Simulation summary

crystal  system  functional  largest Cl-Ta-O angle [degrees]
gaseous TaCl3(OH)⁻  singlet, anion of: trichloro(hydroxo)tantalum  ωB97X-D3(BJ)  174
gaseous TaCl5(thf)  name: pentachloro(tetrahydrofuran)tantalum  ωB97X-D3(BJ)  180